{"formula": "Li₃RhF₆", "sg": "R-3, #148", "xc": "r2SCAN", "average Bader charge of Li [e]": 0.92, "average Bader charge of Rh [e]": 1.65, "average Bader charge of F [e]": -0.74}
{"formula": "HfVCu₂Ge₄", "sg": "P4mm, #99", "xc": "r2SCAN", "net spin moment [μB per atom]": 0.0}
{"formula": "YRuZn₂", "sg": "Pnma, #62", "xc": "r2SCAN", "L*": 78, "a* (CIELAB colour)": 2, "b*": 2, "chroma in the CIE L*a*b* colour space": 3}
{"formula": "RbNaZrCl₆", "sg": "P-31c, #163", "xc": "r2SCAN+rVV10", "V_zz(Cl) [×10²¹ V/m²]": 5.94, "EFG asymmetry (Cl)": 0.11, "absolute value of the nuclear quadrupole coupling constant of chlorine [MHz]": 11.7, "highest Cl NQR frequency [MHz]": 5.88}
{"formula": "Zr₂InC MAX phase", "xc": "r2SCAN", "V_zz(Zr) [×10²¹ V/m²]": 4.67, "EFG asymmetry (Zr)": 0.00, "absolute value of the nuclear quadrupole coupling constant of zirconium [MHz]": 19.9, "highest Zr NQR frequency [MHz]": 5.96, "V_zz(In) [×10²¹ V/m²]": -27.1, "EFG asymmetry (In)": 0.00}
{"formula": "LiBiSnCl₆", "sg": "P-31c, #163", "xc": "r2SCAN shifted to the HSE06 gap+SOC", "n_∞": 2.16, "electronic contribution to the dielectric constant": 4.65, "refractive index at 589 nm": 2.33, "long-wavelength birefringence": 0.013, "optical anisotropy Δn (589 nm)": 0.000, "photon energy at which the direct absorption coefficient reaches 1 μm⁻¹ [eV]": 2.39}
{"formula": "SrPtPuO₆", "sg": "P-31c, #163", "xc": "r2SCAN", "absolute value of the nuclear quadrupole coupling constant of oxygen [MHz]": 6.67, "highest O NQR frequency [MHz]": 1.88}
{"formula": "SrLaTiO₄", "sg": "Aem2, #39", "xc": "r2SCAN+U", "net spin moment [μB per atom]": 0.1}
{"formula": "Pd₂CuSn", "sg": "Fm-3m, #225", "xc": "r2SCAN", "occupation n_5p per Sn atom": 2.8, "centre of gravity of the occupied Sn 5p states with respect to the Fermi energy [eV]": -4.08}
{"formula": "Sc12Cu5Bi", "sg": "Immm", "xc": "r2SCAN", "Sc 3d PDOS at E_F (states/eV/Sc atom)": 0.79, "Cu 3d PDOS at E_F (states/eV/Cu atom)": 0.092, "Bi 6s PDOS at E_F (states/eV/Bi atom)": 0.012, "Bi 6p PDOS at E_F (states/eV/Bi atom)": 0.079}
{"formula": "Sr₂Au₆ZnAl", "sg": "C2/m, #12", "xc": "r2SCAN", "bulk resistivity times mean free path along the axis where the product is largest [×10⁻¹⁶ Ω m²]": 27.7}
{"formula": "Y₆AsP₂S₃", "sg": "C2/m, #12", "xc": "r2SCAN", "imaginary dielectric function ε_2 (interband only) at 3 eV": 5.1, "imaginary dielectric function ε_2 (interband only) at 5 eV": 7.3}
{"formula": "Ba6AsSe3S2", "sg": "C2/m", "xc": "r2SCAN+rVV10", "second-order elastic constant C46 [GPa]": 11.6}
{"formula": "RhCu₅Au₆", "sg": "Immm, #71", "xc": "r2SCAN", "Rh 4d PDOS at E_F (states/eV/Rh atom)": 1.32, "Cu 3d PDOS at E_F (states/eV/Cu atom)": 0.12, "Au 5d PDOS at E_F (states/eV/Au atom)": 0.12}
{"formula": "KCu2InCl6", "sg": "R-3", "xc": "r2SCAN+rVV10", "energy above the convex hull [meV/atom]": 49, "cohesive energy [eV atom⁻¹]": 3.24, "ρ_calc [g/cc]": 3.21}
{"formula": "Ni₃Zn₂Al", "sg": "P4/mmm, #123", "xc": "r2SCAN", "imaginary dielectric function ε_2 (interband only) at 3 eV": 6.7, "imaginary dielectric function ε_2 (interband only) at 5 eV": 8.1}
{"formula": "La₂RhSi₂", "sg": "C2/m, #12", "xc": "r2SCAN", "shear modulus [GPa]": 41.5, "Young modulus [GPa]": 105, "Poisson's coefficient ν": 0.26, "ρ_calc [g/cc]": 6.32, "bulk modulus of elasticity [GPa]": 72.3, "universal anisotropic index": 0.65}
{"formula": "Y₂Ga₃Al₃(BO₃)₈", "sg": "P1, #1", "xc": "r2SCAN shifted to the HSE06 gap", "photon energy at which the direct absorption coefficient reaches 1 μm⁻¹ [eV]": 7.30, "calculated offset of the absorption onset above the band gap [eV]": 0.19, "photon energy at which the direct absorption coefficient reaches 10 μm⁻¹ [eV]": 7.95, "direct optical absorption coefficient α at λ = 589 nm [per μm]": 0.00, "η_max of an ideal 0.5 μm thick solar cell (direct transitions only) [%]": 0.0}
{"formula": "BaSrPH", "sg": "Amm2", "xc": "r2SCAN+rVV10 shifted to the HSE06 gap", "calculated offset of the absorption onset above the band gap [eV]": 0.09, "photon energy at which the direct absorption coefficient reaches 10 μm⁻¹ [eV]": 2.51, "direct optical absorption coefficient α at λ = 589 nm [per μm]": 1.6, "η_max of an ideal 0.5 μm thick solar cell (direct transitions only) [%]": 22.3}
{"formula": "YTa₃C₄", "sg": "Cmmm, #65", "xc": "r2SCAN", "L*": 63, "a* (CIELAB colour)": 2, "b*": -8, "chroma in the CIE L*a*b* colour space": 8}
{"formula": "SrMg₄Ge₂", "sg": "P4₂/mnm, #136", "xc": "r2SCAN", "bulk resistivity times mean free path along the axis where the product is largest [×10⁻¹⁶ Ω m²]": 32.8}
{"formula": "La2Ir3CuSi4", "sg": "P-4m2", "xc": "r2SCAN", "V_zz(La) [×10²¹ V/m²]": 7.42, "EFG asymmetry (La)": 0.67, "absolute value of the nuclear quadrupole coupling constant of lanthanum [MHz]": 37.0, "highest La NQR frequency [MHz]": 7.55, "V_zz(Cu) [×10²¹ V/m²]": 2.85, "EFG asymmetry (Cu)": 0.00}
{"formula": "MnV₂TeO₇", "sg": "P-1, #2", "xc": "HSE06", "largest magnitude of the magnetisation integrated over one Mn-centred atomic sphere [Bohr magnetons]": 4.14, "largest magnitude of the magnetisation integrated over one V-centred atomic sphere [Bohr magnetons]": 0.82}
{"formula": "Ho3GaS6", "sg": "Cmc21", "xc": "r2SCAN", "average Bader charge of Ho [e]": 1.99, "average Bader charge of Ga [e]": 1.31, "average Bader charge of S [e]": -1.21}
{"formula": "Hg₅Se₄S", "sg": "R3m, #160", "xc": "r2SCAN+rVV10", "Hg 5d PDOS at E_F (states/eV/Hg atom)": 0.002, "Se 4p PDOS at E_F (states/eV/Se atom)": 0.016, "S 3p PDOS at E_F (states/eV/S atom)": 0.005}
{"formula": "HgGaAlS₄", "sg": "I-4, #82", "xc": "r2SCAN", "electron effective mass in the ab plane [m₀]": 0.24, "conduction-band effective mass along c [m₀]": 0.36}
{"formula": "V₃CrRh₆", "sg": "P2₁/m, #11", "xc": "r2SCAN", "average Bader charge of V [e]": 1.14, "average Bader charge of Cr [e]": 0.79, "average Bader charge of Rh [e]": -0.70}
{"formula": "CsReBr₄", "sg": "Pbca, #61", "xc": "r2SCAN+rVV10", "shear modulus [GPa]": 5.2, "Young modulus [GPa]": 13.6, "Poisson's coefficient ν": 0.30, "ρ_calc [g/cc]": 5.24, "bulk modulus of elasticity [GPa]": 11.5, "universal anisotropic index": 1.9, "experiment": "density 5.11 g/cm³ (single crystal, X-ray density, X-ray diffraction)"}
{"formula": "TlInF₂", "sg": "P4mm, #99", "xc": "r2SCAN+rVV10", "in-plane (ab) hole effective mass [m₀]": 1.2, "hole effective mass along c [m₀]": 0.30}
{"formula": "Pd6GaGe", "sg": "I-42m", "xc": "r2SCAN", "Pd 4d PDOS at E_F (states/eV/Pd atom)": 0.35, "Ga 4s PDOS at E_F (states/eV/Ga atom)": 0.14, "Ga 4p PDOS at E_F (states/eV/Ga atom)": 0.23, "Ge 4s PDOS at E_F (states/eV/Ge atom)": 0.12, "Ge 4p PDOS at E_F (states/eV/Ge atom)": 0.25}
{"formula": "AgGa6Al2", "sg": "P-6m2", "xc": "r2SCAN", "imaginary dielectric function ε_2 (interband only) at 0.5 eV": 314, "imaginary dielectric function ε_2 (interband only) at 0.75 eV": 116, "imaginary dielectric function ε_2 (interband only) at 1 eV": 75, "imaginary dielectric function ε_2 (interband only) at 1.25 eV": 53, "imaginary dielectric function ε_2 (interband only) at 1.5 eV": 34, "imaginary dielectric function ε_2 (interband only) at 2 eV": 14}
{"formula": "LuY₇O₁₂", "sg": "I2₁2₁2₁, #24", "xc": "r2SCAN", "conduction-band density-of-states effective mass [m₀]": 0.55, "effective density of states in the conduction band at 300 K [cm^-3]": 1e+19, "CB1–CB2 separation [eV]": 0.50, "hole effective mass [m₀]": 4.5, "hole DOS effective mass [m₀]": 6.9, "effective density of states in the valence band at 300 K [cm^-3]": 4.5e+20}